r²SCAN predicts that Pd3Ti3GeSi2 (P-62m) has a volume-specific absorption cross-section σ_abs/V of a small sphere in H₂O (400–700 nm) of 15 μm²/μm³ and a volume-specific absorption cross-section σ_abs/V of a small sphere in H₂O (700–1350 nm) of 3.9 μm²/μm³.

r²SCAN predicts that ZnPt(NH3)4(C2O4)2·4H2O (Immm) has a r2SCAN gap without SOC of 3.50 eV.

HSE06 gives CaPuO8Se2 (P-1) a computed Eg^dir of 2.57 eV.

r²SCAN gives GaHf4P (I422) a mean Bader charge on hafnium atoms of 0.79 e, a mean Bader charge on gallium atoms of -1.35 e and a mean Bader charge on phosphorus atoms of -1.82 e.

r²SCAN gives ZrSc2P (Cmcm) a minimum Sc–P interatomic distance of 2.70 Å and a minimum Zr–P interatomic distance of 2.74 Å.

r2SCAN+rVV10 gives FrSeH (I4/m) an in-plane (ab) electron effective mass of 0.26 m_0 and an effective electron mass in the c direction of 0.28 m_0.

r²SCAN predicts that GaIn5Zr6 (Immm) has a number of electrons in occupied 4d states per Zr atom of 3.1, a DOS-weighted average of E − EF over occupied Zr 4d states of -1.60 eV, a number of electrons in occupied 5s states per In atom of 1.1, a DOS-weighted average of E − EF over occupied In 5s states of -6.18 eV, a number of electrons in occupied 5p states per In atom of 2.3 and a DOS-weighted average of E − EF over occupied In 5p states of -2.80 eV.

r²SCAN predicts that SnGaMg6 (P4/mmm) has a number of electrons in occupied 4s states per Ga atom of 1.7, a DOS-weighted average of E − EF over occupied Ga 4s states of -6.09 eV, a number of electrons in occupied 4p states per Ga atom of 3.6, a DOS-weighted average of E − EF over occupied Ga 4p states of -2.39 eV, a number of electrons in occupied 5s states per Sn atom of 1.8 and a DOS-weighted average of E − EF over occupied Sn 5s states of -7.47 eV.

r2SCAN+rVV10 shifted to the HSE06 gap predicts that C5H12Cl2N4OZn (P-1) has a direct optical absorption onset E_onset at 1 μm⁻¹ of 5.86 eV, a computed absorption threshold measured from the band-gap energy of 0.09 eV, a direct optical absorption onset E_onset at 10 μm⁻¹ of 5.88 eV, a 589 nm absorption coefficient due to k-conserving transitions of 0.00 per μm and an ideal solar cell efficiency for a 0.5 μm thick absorber with direct absorption only of 0.0 %.

r²SCAN gives SrCuAu (P-6m2) an interband ε2 at 3 eV of 8.1 and an interband ε2 at 5 eV of 3.5.

r²SCAN gives Np2SrNa2O7 (I4/mmm) a magnitude of the spin contribution to the neptunium magnetic moment in the presence of SOC of 1.63 Bohr magnetons.

r2SCAN+rVV10 predicts that lanthanum diselenide (LaSe2) (P4bm) has a number of electrons in occupied 5d states per La atom of 1.8, a number of electrons in occupied 4f states per La atom of 0.2, a La 4f-band center vs. VBM (occupied states) of -1.89 eV, a number of electrons in occupied 4p states per Se atom of 4.4 and a Se 4p-band center vs. VBM (occupied states) of -2.72 eV.